Computed values

Calculations on intergranular diffusion of N along the Σ5 (001) twist grain boundary of fcc Ir with DFT-r2SCAN (remark: this method missed its lab check) yield an energy of the substitutional N above the most stable state of N there of 0.92 eV and an energy of the interstitial N above the most stable state of N there of 0.00 eV.
Calculations on the reaction Ge-S + H2S → Ge-SH + H-S of one molecule with one Ge-S bond in a-GeS$_{2}$ (pristine network before the molecule arrives, at one representative 2.26 Å bond from the attacked Ge in its GeS4 unit to the leaving S, which bridges 2 Ge at 82°) with r2SCAN+rVV10 (remark: a learned potential made the glass) yield a Bader charge of the attacked Ge of 1.39 e and a Bader charge of the leaving S of -0.71 e.
Calculations on an O atom (bonded to 1 In and 2 Ga; 3.75 Å from the defect) at interstitial H (charge -1; as H on metal; nearest metals Ga at 1.6 Å, Zn at 1.8 Å, In at 2.5 Å, Zn at 2.7 Å and Ga at 3.1 Å) in amorphous oxide with a metal composition of In:Ga:Zn = 4:1:1 with DFT-r2SCAN (remark: such values missed their lab check; a learned potential made the glass; usually not the lowest form at this charge; includes a lasting rearrangement of the glass) yield a quadrupole coupling C_Q of ¹⁷O of 5.86 MHz and a field-gradient asymmetry η of 0.61.
Calculations on a C atom (in CO2; bonded to 2 O, and to N of the surface) of reacted CO2 (turned into CH2NO2 (with NH2 from the slab, on Hf)) on aminated monoclinic HfO2(001), with 3.8 bridging NH2 and 3.8 bridging OH per nm² (coverage 0.95 per nm²) with r2SCAN ΔSCF on r2SCAN+rVV10 geometries (remark: its lab check passed, but had no case like this; the surface is metastable, as it has a lower form; other products may be lower; less sure, as electrons probably drifted into a level that the hole pulls down) yield a core-level C 1s binding energy (from the vacuum level of the adsorbate-free surface, calibrated to one measured line) of 294.26 eV.
With ωB97X-D3(BJ), we obtain for gaseous Cr(CO)4(PH3) (name: tetracarbonyl(phosphine)chromium) a largest C-Cr-P angle of 177 degrees.
Calculations on a silicon interstitial in bixbyite indium(III) oxide (1×10²⁰ cm⁻³ of defects in the +4 charge state, neglecting phonon-carrier scattering) with HSE06 (partly with r2SCAN force constants) + T-matrix and Boltzmann transport (remark: the same calculation in r2SCAN missed its lab check on dopants that give free carriers; the defect's scattering is probably a little low) yield a lattice thermal conductivity at 200 K of 11.4 W/(m K), a lattice thermal conductivity at 400 K of 6.52 W/(m K) and a lattice thermal conductivity at 600 K of 4.87 W/(m K).
Calculations on adsorbed SiBr$_{4}$ on the Si-terminated (110) surface of Mo$_{3}$Si at a preadsorbed Si coverage of 11.8 atoms nm⁻² (surface cell area 1.35 nm²) with r2SCAN+rVV10//rev-vdW-DF2 (remark: the same calculation in rev-vdW-DF2 missed its lab check on clean surfaces; it binds differently on the clean surface) yield a change in adsorption energy from the clean surface (positive if weaker) of 0.09 eV.
Calculations on CH$_{2}$CCHCCH$_{2}$(ads) → CH$_{2}$CCHCCH(ads) + H(ads) on NiSi(010) (Ni/Si termination, b < a < c) with harmonic transition-state theory on r2SCAN+rVV10//rev-vdW-DF2 (remark: the same calculation in rev-vdW-DF2 missed its lab check on barriers; the barrier may be too low, as DFT didn't follow the whole path) yield a log10 of the forward rate constant in s⁻¹ (200 °C) of 0.9, a log10 of the forward rate constant in s⁻¹ (300 °C) of 3.0, a log10 of the forward rate constant in s⁻¹ (400 °C) of 4.5 and a log10 of the backward rate constant in s⁻¹ (300 °C, per site at unit coverages) of 2.6.
With DFT-HSE06, we obtain for a Ga vacancy near the interface of HfO2 on GaN(0001) (4.2 Å into the GaN from interface 2, the N face, (000-1), of GaN against HfO2, at a site bonded to 4 N) (remark: one site in one model; this method missed its lab check) a transition level above valence band of GaN (-1/-2) of 1.60 eV, a transition level below conduction band of GaN (-1/-2) of 1.61 eV, a transition level above valence band of amorphous HfO2 (-1/-2) of 2.24 eV, a transition level below conduction band of amorphous HfO2 (-1/-2) of 3.32 eV, a transition level above valence band of GaN (-2/-3) of 2.02 eV and a transition level below conduction band of GaN (-2/-3) of 1.19 eV.
With DFT-r2SCAN, we obtain for the Mo_Rh substitutional defect at the coincidence interface between RhAl(110) and O-terminated SiO$_{2}$(0001) (α-quartz) (one solute atom per 1.25 nm², with SiO$_{2}$ strained 0.9% and -1.1% to fit a 10:6 surface-cell match at 0° rotation) (remark: not checked against measurements; an idealized interface, with no sites tried inside the SiO2; the partner has distorted; the conductor would break within itself first; the fracture surfaces are metastable; the bare oxygen-rich face may have a lower form) a free-surface segregation energy from a substitutional site in bulk RhAl (negative if bound) (solute on the RhAl fracture surface) of -1.29 eV.
With DFT-HSE06, we obtain for chlorine on the oxygen site in cubic lanthana (Ia$\bar{3}$, No. 206) (each chemical potential set to the energy per atom of the pure element) (remark: not checked against measurements) a formation energy with Fermi level in mid gap of 1.53 eV, a most stable charge with Fermi level in mid gap of 1 e and a formation energy with Fermi level at valence band top (charge +1) of -0.94 eV.
With HSE06 on r2SCAN geometries, we obtain for an O atom (bonded to 4 Zn; 3.10 Å from the defect) at an O vacancy holding two H (charge 0; as two H on metals; the missing O was bonded to 1 In, 1 Ga and 2 Zn; nearest metals In at 2.1 Å, Zn at 2.1 Å, Zn at 2.1 Å, Ga at 2.5 Å and Zn at 3.4 Å) in amorphous oxide with a metal composition of In:Ga:Zn = 1:1:2 (remark: such values missed their lab check; a learned potential made the glass) a quadrupole coupling C_Q of ¹⁷O of -1.08 MHz.
Calculations on gaseous InMe2(OPh) (name: dimethyl(phenoxo)indium) with binary-encounter-Bethe (BEB) theory on G0W0 levels//ωB97X-D3(BJ) (remark: not checked against measurements) yield a total electron-impact ionization cross section at 8 eV of 0.0480 Å², a total electron-impact ionization cross section at 10 eV of 0.705 Å², a total electron-impact ionization cross section at 12 eV of 1.98 Å², a total electron-impact ionization cross section at 15 eV of 4.83 Å², a total electron-impact ionization cross section at 20 eV of 10.6 Å² and a total electron-impact ionization cross section at 30 eV of 18.9 Å².
With DFT-PBEsol, we obtain for the band of the bend of OH bonded to Si (mixed with the Si-O stretch of OH bonded to Si; motion of the slab's own bonds; the lower in wavenumber of 2 such; one mode per cell) at the reacting site before the step In-O-H* + HfCl4 → In-O-HfCl3* + HCl (earlier: InMe3 binds at O-H and loses Me as CH4, then H2O replaces the grafted group's Me with OH, releasing CH4 (twice)) on α-cristobalite SiO$_{2}$(101) slab bearing 4.9 single silanols (≡Si-OH) per square nanometer of surface (cell area 1.6 nm²) (remark: not checked against measurements) an infrared intensity (per cell, field normal to the surface) of 13 km/mol.
With r2SCAN+rVV10, we obtain for one Mg atom on free-standing graphene with a divacancy whose 4 rim atoms each carry one H (where it lands) a shortest Mg-H distance of 3.60 Å.
Calculations on fluorine on the oxygen site next to an aluminum vacancy defect in rhombohedral perovskite LAO (charge -2, atom: O with 1 Al at 1.81 Å and 4 La at 2.39 to 2.75 Å, 2.1 Å from the defect) with PBEsol ΔSCF on r2SCAN geometries (remark: such values missed their lab check) yield a core-level O 1s binding-energy shift (relative to the perfect crystal) of -1.04 eV.